compound & space group & system & theory & remark & result & experimental value \\
\hline
Li$_2$Se$_2$O$_7$ & P$\bar{1}$, No. 2 & - & HSE06 & - & mean atomic volume 14.0 Å³ per atom & - \\
SnGeSi2 & P21/m & - & r²SCAN & - & theoretical density 4.14 g/cc; formation energy with respect to competing phases 31 meV/atom; energy of cohesion 4.09 eV per atom & - \\
ordered Mg$_{0.5}$Hg$_{0.25}$Cd$_{0.25}$Te & I$\bar{4}$, No. 82 & light: lamp, lifetime: 1, gap: HSE06, bands: semilocal & AMSET (on r2SCAN's bands) & - & electron drift mobility in the PV cell 185.9 cm²/(V s); hole drift mobility in the PV cell 21.9 cm²/(V s) & - \\
Re$_2$Mo$_4$TiSe$_8$ & P$\bar{1}$, No. 2 & - & r²SCAN & - & shear modulus 36 GPa; modulus of elasticity in tension 89 GPa & - \\
MoMg$_3$N$_4$ & P$\bar{1}$, No. 2 & - & r²SCAN & - & mean atomic volume 10.6 Å³ per atom & - \\
IrRuO$_3$ & Pm, No. 6 & - & r²SCAN & - & ΔE$_f$ -0.89 eV per atom & - \\
NiCoSi & Pnma, No. 62 & - & r²SCAN & - & shear modulus 94 GPa; modulus of elasticity in tension 246 GPa & - \\
ScC$_3$Bi$_4$ & P3m1, No. 156 & - & r2SCAN+rVV10 & - & ΔE$_f$ -0.11 eV per atom & - \\
RhCo$_2$ & Pnma, No. 62 & (010) slab & r²SCAN & - & γ$_{surf}$ 2.05 J/m² & - \\
ZrCr$_2$NiO$_6$ & P2/c, No. 13 & - & PET-OMat, harmonic, on a structure that the potential relaxed and DFT didn't & - & frequency of the softest zone-centre optic mode with a machine-learning interatomic potential (negative when imaginary) 22 cm⁻¹; MLIP highest zone-center phonon frequency without the non-analytical correction 653 cm⁻¹; minimum phonon frequency over cell-doubling q-points with a machine-learned interatomic potential (negative values denote imaginary frequencies) -9 cm⁻¹; highest phonon wavenumber calculated with a machine-learning force field 706 cm⁻¹ & - \\
PtTe & P63/mmc & no spin & r2SCAN+rVV10 & - & theoretical density 12.39 g/cc; energy of cohesion 4.50 eV per atom; total DOS at the Fermi energy 0.559 per eV per atom & - \\
KSbN$_2$ & I$\bar{4}$2d, No. 122 & - & HSE06 & - & theoretical min. direct gap 2.83 eV & - \\
Pd$_7$CoSe$_8$ & P$\bar{4}$, No. 81 & - & r²SCAN & - & theoretical density 7.54 g/cc; formation energy with respect to competing phases 37 meV/atom; energy of cohesion 3.69 eV per atom; total DOS at the Fermi energy 0.06 per eV per atom & - \\
WZn$_3$O$_5$ & P3, No. 143 & - & r²SCAN & - & mean atomic volume 12.1 Å³ per atom & - \\
Ni$_5$P$_4$ & P3m1, No. 156 & - & r²SCAN & the crystal is unstable & exothermicity of reaction with solid S 0.66 eV per S atom & - \\
V4SiS8 & F-43m & - & r²SCAN & - & shear modulus 48 GPa; modulus of elasticity in tension 116 GPa & - \\
HfMn$_3$SrN$_5$ & Pmmn, No. 59 & - & r²SCAN & - & largest local moment 3.20 μB; saturation magnetization 0.00 T; absolute spin polarisation at the Fermi level 0.00 %; energy change from FM to the most stable non-FM ordering -201 meV per magnetic atom & - \\
Zr2TiC3 & P-3m1 & - & r²SCAN & - & bulk modulus 237 GPa & - \\
Mn$_2$S$_3$O$_{12}$ & P$\bar{1}$, No. 2 & - & r2SCAN+U+rVV10 & - & theoretical density 3.09 g/cc; formation energy with respect to competing phases 7 meV/atom & Mn2S3O12 (hexagonal, R-3): density = 3.24 g/cm³ \\
Rh$_4$Mn$_3$O$_{11}$H & P$\bar{6}$m2, No. 187 & - & r²SCAN & the magnetic order is undecided & largest local moment 2.94 μB; saturation magnetization 0.00 T; absolute spin polarisation at the Fermi level 0.00 % & - \\
W4Si3 & I4/mmm & - & r²SCAN & - & theoretical density 13.65 g/cc; energy of cohesion 6.60 eV per atom; total DOS at the Fermi energy 0.557 per eV per atom & - \\
VCr$_4$CuS$_8$ & F$\bar{4}$3m, No. 216 & - & r²SCAN & - & formation energy with respect to competing phases 9 meV/atom & - \\
Ti$_2$GeO$_5$ & P2$_1$/c, No. 14 & - & r2SCAN+U & - & theoretical density 4.39 g/cc; formation energy with respect to competing phases 34 meV/atom & - \\
PbBaO$_2$ & C2/c, No. 15 & - & r2SCANh & - & theoretical bandgap 2.75 eV & - \\
Al$_{13}$Mn$_2$ & P$\bar{1}$, No. 2 & - & r²SCAN & - & mean atomic volume 15.6 Å³ per atom & - \\
TaO$_2$F & P3$_1$21, No. 152 & - & r²SCAN & - & theoretical density 6.44 g/cc; formation energy with respect to competing phases -41 meV/atom; energy of cohesion 6.91 eV per atom & - \\
Al$_9$Mn$_3$Lu$_2$Ca$_4$ & C2, No. 5 & - & r²SCAN & - & net magnetization 0.00 Bohr magnetons per atom & - \\
Mg3Co2 & P4132 & - & revTPSS & - & theoretical density 4.16 g/cc; total DOS at the Fermi energy 0.47 per eV per atom & - \\
Cu$_2$PdSb$_2$ & P6$_3$/mmc, No. 194 & - & PBEsol & - & theoretical bandgap 0.00 eV & - \\
MnGe & P4/mmm, No. 123 & - & r²SCAN & - & mean atomic volume 15.3 Å³ per atom & - \\
CaFeScO4 & P21/c & - & r2SCAN+U & - & net magnetization 0.00 Bohr magnetons per atom & - \\
ZnGaSi2P4 & P1 & - & r2SCAN+rVV10 & - & net magnetization 0.00 Bohr magnetons per atom & - \\